First-principles data

Crystal; Symmetry; Case; Theory; Remark; Result
bond-breaking step that turns adsorbed SiI₃ into adsorbed SiI₂ plus iodine adatom on Ni/Si-terminated NiSi(111); -; -; optB88-vdW//rev-vdW-DF2; "not checked against measurements; the surface itself rearranges; a bond is so stretched that an adsorbate may be little more than its pieces"; reaction energy (each species adsorbed separately) -0.71 eV
3C-SiC; F-43m; vacancy of C next to a vacancy of Si, 3C polytype, charge 0, spin 1, about C3v symmetry, nucleus: C with 3 Si at 1.83 Å, with the most spin, mean of 3 alike; DD-PBE0 on HSE06 geometries; -; "isotropic ¹³C hyperfine coupling a 65.5 MHz; axial ¹³C hyperfine coupling b (A∥ = a + 2b) 22.4 MHz; net spin on the atom (in its Voronoi cell) 0.517 electrons"
Si; Fd-3m; struck Si lattice atom, PKA coordinated by 4 Si, 144-atom supercell, 0 K, recoil direction [-1 -0.48 0.9], 16° from the direction to a bonded neighbor, impact parameter 0.7 Å with the Si atom 2.3 Å ahead, single trajectory, PKA energy 14.3 eV; r2SCAN molecular dynamics; from the last frame, without relaxing; "number of vacant Si sites left 1; number of atoms left out of place (interstitial, shifted or on another element's site) 1; number of atoms that took a like atom's site 0.00; final distance of the struck atom from its site 0.5 Å"
a free-standing (001) film of 10 cation layers cut from rutile (P42/mnm) TiO2; -; 2×2 cell, with 4 HCl taken up on each face per 84 Å² cell; r2SCAN+rVV10; not checked against measurements; "mean bond length in cation layer 1 (counted from the surface, mean of both faces) 1.958 Å; mean bond length in cation layer 2 (counted from the surface, mean of both faces) 1.930 Å; mean bond length in cation layer 3 (counted from the surface, mean of both faces) 1.939 Å; mean bond length in cation layer 4 (counted from the surface, mean of both faces) 1.946 Å; mean bond length in cation layer 5 (counted from the surface, mean of both faces) 1.948 Å"
Ca + Ni system (two neutral atoms in free space); -; lowest-energy spin-unrestricted solution found; scalar-relativistic r2SCAN; -; "expectation value of S² (1.8 Å apart) 0.00; expectation value of S² (2 Å apart) 0.00"
gaseous CHF2OCH3; -; name: difluoromethyl methyl ether; CCSD(T)//ωB97X-D3(BJ); -; "vertical ionization energy 11.91 eV; adiabatic ionization energy 11.15 eV"
In-doped wurtzite GaN with In on 16.7% of cation sites; -; (0001) film, +1% biaxial strain, one Ga₄₀In₈N₄₈ SQS; r2SCAN+rVV10; not checked against measurements; longitudinal sound speed along c at open circuit 7.50 km/s
Si dangling bond (backed by two N and one O) near the interface of SiO2 on Si3N4; -; 0.7 Å into the amorphous Si3N4 from interface 2, total charge 0, reaction: Si-H → bare Si + H on a nearby anion; HSE06 hybrid DFT; "one path at one site in one model; not checked against measurements"; reaction energy (final less initial state) 0.66 eV
Ti₇P₄; C2/m; -; rev-vdW-DF2; -; "shortest P-P distance 3.386 Å; shortest P-Ti distance 2.408 Å; shortest Ti-Ti distance 2.771 Å"
low-density amorphous structure of InGaZnO₄ at 5.53 grams per cubic centimetre; -; "In atom (bonded to 6 O; 2.64 Å from the defect) at interstitial H (charge +1; as a hydroxyl; nearest metals Zn at 2.5 Å, In at 2.6 Å, In at 2.6 Å, In at 2.7 Å and Ga at 2.9 Å)"; HSE06 on r2SCAN geometries; "such values missed their lab check, which had only other elements; a learned potential made the glass"; quadrupole coupling C_Q of ¹¹⁵In 97 MHz
an isolated pair of neutral Xe and Ir atoms; -; lowest electronic state found, the interaction energy over the bare nuclei's repulsion; scalar-relativistic r2SCAN; "not checked against measurements; lacks spin-orbit coupling, which matters here"; "screening function (2 Å apart) 0.000111; screening function (2.2 Å apart) 3.36e-05; screening function (2.4 Å apart) 1.13e-05; screening function (2.6 Å apart) 1.18e-06; screening function (2.8 Å apart) -6.4e-06"
SiF* on Ir(211); -; -; rev-vdW-DF2; -; "net Bader charge on the adsorbate 0.82 e; work function change on adsorption (one adsorbate per 1.09 nm²) 0.18 eV; highest harmonic wavenumber of the adsorbate 859 cm-1"
gaseous NbCl2; -; -; PBE0-D3(BJ); -; "dipole moment 0.68 D; HOMO energy -6.41 eV; computed HOMO-LUMO gap 3.40 eV; zero-point energy 4.9 kJ/mol; standard entropy at 298 K 307 J/(mol K); harmonic wavenumber of the strongest infrared band 422 cm-1"
gas-phase dissociative electron attachment e⁻ + AlMe2Et → AlMeEt + CH3⁻; -; -; CCSD(T)//ωB97X-D3(BJ); not checked against measurements; thermochemical threshold energy at 0 K 3.47 eV
gaseous Ir(allyl)(C2H4)2; -; -; PBE0-D3(BJ); -; "shortest Ir-C distance (centre to ligand) 2.117 Å; longest Ir-C distance (centre to ligand) 2.157 Å; intrinsic atomic orbital charge on the central Ir 0.65 e; Bader charge on the central Ir 0.48 e"
anatase TiO2 with 2 Y for Ti and 2 interstitial Li in 8 formula units; -; lowest arrangement found, stress-free, space group P-1; DFT (PBEsol); "not checked against measurements; the anatase cell is partly reconstructed"; computed band gap 2.11 eV